Q: What does PBEsol on rescaled r2SCAN geometries give for a freestanding 1.83-nm-thick (100)-oriented thin film of zirconium(III) nitride (ZrN) [Fm-3m] (8 atomic layers, 300 K, current along [001]) (remark: not checked against measurements)?
A: The width-normalized ballistic conductance is 22.6 G₀/nm, the Sharvin conductance per unit area is 0.962 ×10¹⁵ S/m², the specific ballistic conductance (G/A) divided by its bulk value is 0.909 and the conductivity ratio σ/σ_bulk assuming equal, constant relaxation times is 0.831.

Q: What does LDA on r2SCAN+rVV10 geometries give for a substrate-free HfO2 film 6 cation layers thick, cut parallel to the (-111) plane of the monoclinic P21/c crystal (bare, doped with 2 N for O and 1 O vacancy per 44 Å² cell, dopants in the outermost cation layer) (remark: the same calculation in r2SCAN+rVV10 missed its lab check)?
A: The segregation energy (mid-slab reference, negative values favourable) is -0.540 eV per N.

Task: estimate the scalar-relativistic ωB97M-V result for an isolated neutral Se–Sn atom pair (lowest electronic state found, relative to the separate atoms) (remark: not checked against measurements).
Answer: interatomic potential energy U(r) at r = 1.3 Å 50.63 eV, interatomic potential energy U(r) at r = 1.4 Å 32.22 eV, interatomic potential energy U(r) at r = 1.5 Å 19.72 eV, interatomic potential energy U(r) at r = 1.6 Å 11.16 eV, interatomic potential energy U(r) at r = 1.8 Å 1.376 eV and interatomic potential energy U(r) at r = 2 Å -2.826 eV

Q: What does rev-vdW-DF2//r2SCAN+rVV10 give for an inhibitor layer of 1,3-dimethylimidazol-2-ylidene (bound by IMe → C5H7N2* + ½ H2) on bare Ru(0001) (1.57 nm² cell) (remark: r2SCAN+rVV10 missed its lab check on layers' densities and losses)?
A: The number of molecules per unit area at saturation (until sites run out or further molecules gain over 2.0 eV less than the first) is 3.8 molecules per nm².

Task: estimate the HSE06 on r2SCAN+rVV10 geometries result for 5L WSe2 (AbA BcB AbA CaC AbA) (sites lettered from the bottom, anions in capitals) (remark: not checked against measurements).
Answer: V_2 − V_1 (mean electrostatic potential at each layer's atoms, layers numbered from the bottom) -36.0 mV, V_3 − V_2 (mean electrostatic potential at each layer's atoms, layers numbered from the bottom) 45.0 mV, V_4 − V_3 (mean electrostatic potential at each layer's atoms, layers numbered from the bottom) 44.9 mV and V_5 − V_4 (mean electrostatic potential at each layer's atoms, layers numbered from the bottom) -51.3 mV

Task: estimate the r2SCAN result for the (Al_Si + Au_Si) complex in diamond cubic elemental silicon [Fd-3m] (charge -2) (remark: such values missed their lab check; one k-point can split like atoms by about 0.3 eV; the frozen core may make Si's shifts 10 to 20% too large).
Answer: average change in silicon 2p binding energy from its perfect-crystal value for 2 atoms 2.8 Å from the defect center (initial-state approximation) -1.00 eV, initial-state Si 2p core-level binding energy shift relative to the pristine crystal for an atom 2.9 Å from the defect center -1.04 eV, average change in silicon 2p binding energy from its perfect-crystal value for 3 atoms 3.1 Å from the defect center (initial-state approximation) -0.97 eV, average change in silicon 2p binding energy from its perfect-crystal value for 2 atoms 4.0 Å from the defect center (initial-state approximation) -0.68 eV, average change in silicon 2p binding energy from its perfect-crystal value for 5 atoms 4.1 Å from the defect center (initial-state approximation) -0.57 eV and average change in silicon 2p binding energy from its perfect-crystal value for 3 atoms 4.6 Å from the defect center (initial-state approximation) -0.48 eV

Task: estimate the LAK + Landauer transport result for substitutional S on the Al site at the Σ7(321)[-111] symmetric tilt grain boundary in CsCl-type RuAl (1.0 solute atoms per nm²) (remark: the same calculation in r2SCAN missed its lab check on pure metals' clean boundaries; may not be converged).
Answer: ΔγGB (specific resistance change from the clean GB) -0.12 fΩ m², specific resistance 1.06 fΩ m², mean electron reflection probability 59.1 % and conductance per area from the Landauer formula 0.5579 ×10¹⁵ S/m²

Q: What does r2SCAN-D4/SMD//B3LYP-D4 give for the cleavage of the Sc–O bond by H2O2 (O–O bond retained) in water for the Sc(OH)2(H2O)-OSc(OH)2(H2O) cluster model of Sc2O3 (3 further explicit waters, etchant at 1 mol/L, a path on which the metal first binds the new group) (remark: this method missed its lab check; includes the metal's uptake of water; the metal may hold too few waters; forms with a further bridge, which can be much lower, were left out)?
A: The G(product complex) − G(separated reactants) at 25 °C is -63.5 kJ/mol.

Q: What does rev-vdW-DF2 give for the reaction TiCpCl3* + H* → TiCl3* + CpH* on Si-terminated C49-TiSi2(021) (axes a < c < b) (remark: this method puts whole depositions too far uphill; the surface itself rearranges)?
A: The reaction energy at infinite separation of the adsorbed species is -0.56 eV.

Q: What does RPBE//r2SCAN+rVV10 give for the etch step (*Si)GeH3 + H(g) → *Si• + GeH4(g) (H• breaking the last Ge-Si back bond, from the Ge side; once the site has reacted with 2 H2) on Si0.5Ge0.5(100)-(2×1) with one H per dimer atom (at a site where one Ge atom starts bonded to H at 1.53, H at 1.53, H at 1.54, Si at 2.39 Å, 1.22 nm² cell) (remark: r2SCAN+rVV10 missed its lab check on barriers; no saddle was found; one random arrangement of the alloy; semilocal DFT tends to lower or remove radicals' barriers)?
A: The effective activation energy Ea,eff (largest uphill climb from any state to a later one, desorption included) is 0.00 eV.

Q: What does PBEsol (partly with r2SCAN force constants) + T-matrix and Boltzmann transport give for Ca on In's site in ZnInGaO4 [R3m] (ordered model, charge -1, no free-carrier scattering, 1e20 defects/cm³) (remark: the same calculation in r2SCAN missed its lab check on dopants that give free carriers; the defect's scattering is probably a little low; the real, disordered material conducts heat much less well)?
A: The average rate of phonon scattering by defects at 0.5 THz is 0.013 ns⁻¹, the average rate of phonon scattering by defects at 1 THz is 0.19 ns⁻¹, the average rate of phonon scattering by defects at 1.5 THz is 0.89 ns⁻¹, the average rate of phonon scattering by defects at 2 THz is 2.2 ns⁻¹, the average rate of phonon scattering by defects at 3 THz is 23 ns⁻¹ and the average rate of phonon scattering by defects at 4 THz is 26 ns⁻¹.

Task: estimate the r2SCAN result for LaRh3Si2 [Imma] (r2SCAN structure, axes c < a < b).
Answer: ballistic conductance per unit area across the (111) plane 0.192 ×10¹⁵ S/m²

Q: What does rev-vdW-DF2//r2SCAN+rVV10 give for the removal of one surface atom as H2O(g) on surface obtained by adsorbing 2.7 HF per nm² on bare a-Al2O3 (1.11 nm² cell) (remark: not checked against measurements; a rebuilt layer, which a real surface needn't reach; an upper bound; one patch of a glass that a learned potential made)?
A: The removal energy at the easiest site found, with any ligands taken from the surface is 2.96 eV.

Task: estimate the r2SCAN result for the point defect Zn_Co in B20 cobalt monosilicide (remark: not checked against measurements).
Answer: defect relaxation volume 5.5 Å³, strain derivative of the formation energy under tensile biaxial strain in the (001) plane -105 meV/% and formation energy change per unit tensile strain under [100] uniaxial stress -38 meV/%

Task: estimate the r2SCAN result for an O atom (bonded to 2 In, 1 Ga and 1 Zn; 2.98 Å from the defect) at an O vacancy holding one H (charge +1; as H on metal; the missing O was bonded to 1 In, 1 Ga and 2 Zn; nearest metals Zn at 2.0 Å, Zn at 2.0 Å, In at 2.2 Å, Ga at 2.5 Å and Zn at 3.4 Å) in amorphous mixed oxide of indium, gallium and zinc in the atomic proportions 1:1:2 (remark: such values missed their lab check; a learned potential made the glass; the sign means little, as η is near 1).
Answer: NQCC C_Q for ¹⁷O 2.39 MHz and asymmetry ηQ of the quadrupole coupling tensor 0.97

Task: estimate the RPBE//rev-vdW-DF2 result for the reaction MoO(OH)Br2* → MoO2Br2* + H* on Mo(321) (remark: this method puts whole depositions too far uphill).
Answer: reaction energy at infinite separation of the adsorbed species -1.01 eV

Q: What does r2SCAN+rVV10 give for ZrO2 with the monoclinic P21/c structure, Ba acceptors on 6.25% of the cation sublattice, O-site vacancies (3.12%) providing charge compensation (clamped to the polar phase's (001) plane at 0% biaxial strain, in its own lowest orientation, one quasi-random Zr30Ba2O62 cell)?
A: The crystal density is 5.895 g cm⁻³ and the effective frequency of the polar phonons is 334 1/cm.

Task: estimate the scalar-relativistic MP2 result for an isolated pair of neutral Mn and Hf atoms (lowest electronic state found, relative to the separate atoms) (remark: not checked against measurements; lacks spin-orbit coupling, which matters here; less sure, as one determinant describes the pair poorly; far from CCSD(T), as second order isn't enough).
Answer: interatomic potential energy U(r) at r = 1.3 Å 17.33 eV, interatomic potential energy U(r) at r = 1.4 Å 6.092 eV, interatomic potential energy U(r) at r = 1.5 Å 0.106 eV and interatomic potential energy U(r) at r = 1.6 Å -1.951 eV

Q: What does PBEsol give for a single Ru adatom on Ta(110) with Ag in a quarter of its top layer (remark: not checked against measurements; the added element's arrangement is assumed)?
A: The activation energy for adatom hopping along the easiest direction is 1.492 eV and the activation barrier for atomic exchange between the adatom and the surface layer is 1.659 eV.

Task: estimate the r2SCAN+rVV10//rev-vdW-DF2 result for MoF5 adsorbed on Si-terminated Mo5Si3(110) (remark: the same calculation in rev-vdW-DF2 missed its lab check on binding energies; some starts fell apart, so it may be short-lived).
Answer: Gibbs free energy change on adsorption (harmonic) at 200 °C and 10 Pa -1.35 eV, Gibbs free energy change on adsorption (harmonic) at 300 °C and 10 Pa -1.04 eV and Gibbs free energy change on adsorption (harmonic) at 400 °C and 10 Pa -0.74 eV

Task: estimate the r2SCAN+rVV10 result for pseudomorphic Ta on Al(110).
Answer: coherency strain relative to fcc (110) with the same volume per atom (tensile positive) -3.9 %

Task: estimate the rev-vdW-DF2 result for the bond scission of adsorbed CHC(CF3)O that gives CHC(CF2)O* and F* on copper (111) (remark: this method missed its lab check).
Answer: intrinsic activation energy of the surface step, from the adsorbed reactant 0.99 eV

Q: What does r2SCAN+rVV10 give for an unsupported 5-cation-layer (111) slab cleaved from ferroelectric o-Hf0.5Zr0.5O2 (Pca21) (polar axis c, Hf and Zr in alternate planes, at -3% biaxial strain, bare, faces named by its polarization as cut) (remark: not checked against measurements; the film left that phase as it relaxed, and what it became depends on the search)?
A: The mean cation–anion bond length in cation layer 1 (numbered from the positively polarized face) is 2.158 Å, the mean cation–anion bond length in cation layer 2 (numbered from the positively polarized face) is 2.150 Å, the mean cation–anion bond length in cation layer 3 (numbered from the positively polarized face) is 2.147 Å, the mean cation–anion bond length in cation layer 4 (numbered from the positively polarized face) is 2.144 Å and the mean cation–anion bond length in cation layer 5 (numbered from the positively polarized face) is 2.151 Å.

Task: estimate the r2SCAN+rVV10 result for undoped tetragonal HfO2 (P42/nmc) with charge-uncompensated vacancies on 1.56% of O sites (stress-free, Hf32O63 cell) (remark: not checked against measurements).
Answer: bulk modulus (Voigt–Reuss–Hill average) 208 GPa and shear modulus (Voigt–Reuss–Hill average) 70 GPa

Task: estimate the B2GP-PLYP-D3(BJ)//ωB97X-D3(BJ) result for the ionizing electron–HfCl(OH)3 collision producing HfCl(OH)2 + OH⁺ + 2e in the gas phase (remark: not checked against measurements).
Answer: thermodynamic threshold (T = 0 K) 18.65 eV

Q: What does r2SCAN+rVV10 give for one He atom in glassy Al3O3N (at one cell's lowest site, centred 2.24 Å from the nearest atom of the undisturbed glass, closest contact He to O 2.32 Å, at rest) (remark: a learned potential made the glass)?
A: The atoms-in-molecules (AIM) charge on helium is -0.04 e, the max. glass-atom displacement is 0.10 Å and the distortion energy of the glass matrix is 0.03 eV.

Q: What does binary-encounter-Bethe (BEB) theory on Hartree-Fock orbitals with an ωB97M-V threshold give for gaseous HfH(iPr)3 (name: hydridotriisopropylhafnium) (remark: not checked against measurements; Hartree-Fock's electronic state may differ from DFT's)?
A: The total electron-impact ionization cross section at 10 eV is 0.712 Å², the total electron-impact ionization cross section at 12 eV is 1.94 Å², the total electron-impact ionization cross section at 15 eV is 4.65 Å², the total electron-impact ionization cross section at 20 eV is 11.3 Å², the total electron-impact ionization cross section at 30 eV is 20.9 Å² and the total electron-impact ionization cross section at 50 eV is 28.5 Å².

Task: estimate the ωB97M-V//PBE0-D3(BJ) result for the gas-phase reaction CH2CHOH → C2H2 + H2O (remark: not checked against measurements).
Answer: 298 K enthalpy of reaction 124.0 kJ/mol

Task: estimate the transition-state theory with Eckart tunneling on PW6B95-D3(BJ)//ωB97X-D3(BJ) result for the gas-phase silylation Ni(CH2CHCH2)Cp + Si2H6 → Ni(SiH3)Cp + SiH3CH2CHCH2 (remark: not checked against measurements; needs a change of spin, so may be far slower).
Answer: decadic logarithm of the infinite-pressure rate coefficient in cm³ s⁻¹ molecule⁻¹ for the singlet route at 100 °C -22.7, decadic logarithm of the infinite-pressure rate coefficient in cm³ s⁻¹ molecule⁻¹ for the singlet route at 200 °C -21.0, decadic logarithm of the infinite-pressure rate coefficient in cm³ s⁻¹ molecule⁻¹ for the singlet route at 300 °C -19.8 and decadic logarithm of the infinite-pressure rate coefficient in cm³ s⁻¹ molecule⁻¹ for the singlet route at 400 °C -19.0

Q: What does scalar-relativistic r2SCAN give for an isolated neutral Cd–W atom pair (lowest electronic state found, positive if the W end is positive)?
A: The permanent dipole moment (PDM) at R = 0.9 Å is 3.31 D, the permanent dipole moment (PDM) at R = 1 Å is 3.46 D, the permanent dipole moment (PDM) at R = 1.1 Å is 1.84 D, the permanent dipole moment (PDM) at R = 1.2 Å is 2.17 D, the permanent dipole moment (PDM) at R = 1.3 Å is 2.14 D and the permanent dipole moment (PDM) at R = 1.4 Å is 1.82 D.

Q: What does rev-vdW-DF2 give for the band of the O-H stretch of OH bonded to Si (one mode per cell) at the reacting site before the step O-H* + HfCl4 → O-HfCl3* + HCl on dried a-SiO2 with strained, exposed Si and 1.4 × 10¹⁴ free OH groups per cm² (1.5 nm² cell) (remark: not checked against measurements; one small patch, and a learned potential made the glass)?
A: The IR band intensity per simulation cell (electric field along the surface normal) is 5.3 km/mol.

Task: estimate the r2SCAN result for interstitial O in amorphous In-Zn oxide (In:Zn = 1:1) (at a site where it rests at charge 0 as a peroxide ion, with O bonded to Zn at 2.04 Å, In at 2.21 Å, Zn at 2.27 Å, and O bonded to Zn at 2.07 Å, In at 2.17 Å, Zn at 2.28 Å, Fermi level at the conduction band minimum, against ½O2) (remark: a learned potential made the glass; not checked against measurements, and a related check on crystals missed; one site in one model).
Answer: formation energy at charge 0 0.48 eV